Task: estimate the r²SCAN+rVV10 result for the band of the skeletal bend at CH bonded to two C and Ru (mixed with the bend of CH bonded to two C and Ru; skeletal bend at Ru bonded to five C and two O; the higher in wavenumber of 2 such; one mode per cell) at the reacting site before the step O-Ru(C5H5)* + H2O + H2O → O-Ru(OH)* + CpH + H2O (earlier: RuCp2 binds at O-H and loses Cp as CpH) on α-cristobalite SiO2(101) surface with 4.9 single silanol groups per nm² (1.6 nm² per periodic cell).
Answer: fraction of the band's vibrational character from the assigned motion 50 %

Q: What does r²SCAN+rVV10 give for the band of the antisymmetric stretch of H bonded to Mo and Si (mixed with the symmetric stretch of H bonded to Mo and Si; 2 modes per cell) at the reacting site after the step SiH2Cl2 → SiH2Cl* + Cl* on uncovered (110) face of molybdenum (1.1 nm² per periodic cell) (remark: the product may have lower forms)?
A: The fraction of the band's vibrational character from the assigned motion is 70 %.

Q: What does r²SCAN+rVV10 give for the band of the twist of NH2 bonded to two Si (mixed with the Mo-N stretch of N bonded to Mo and Si; Si-N stretch of N bonded to Mo and Si; one mode per cell) at the reacting site after the step N-MoF5* + N2H4 → N-MoF4(NHNH2)* + HF (earlier: MoF6 binds at N-H and loses F as HF; one surface proton had also moved) on β-Si3N4(0001) with 6.0 NH2 and 6.0 NH per nm² (1.5 nm² cell) (remark: the product may have lower forms)?
A: The fraction of the band's vibrational character from the assigned motion is 53 %.